First-principles data

Crystal	Space group	Theory	Density of states within about 0.2 eV of the Fermi energy [states/eV per atom]
ordered In0.5Ga0.5Sb0.75As0.25	#156	optB86b-vdW	0.089